Calculated properties

Q: What does GGA-PBE give for C on the N site (CN) (site 1 of 2) in β-trisilicon tetranitride (No. 176) (1 in 16)?
A: The unit cell dimension a is 7.747 angstrom, the c-axis lattice parameter is 2.929 angstrom, the doped-site bond distance d_avg, averaged over the 3 nearest neighbours is 1.827 angstrom and the change in average atomic volume is 1.423 %.

Q: What does DFT-LDA give for monoclinic PdAsP (No. 9)?
A: The unit cell dimension a is 6.837 angstrom, the unit-cell edge length b is 5.989 angstrom, the c-axis lattice parameter is 5.983 angstrom and the β (conventional cell) is 121.3 degrees.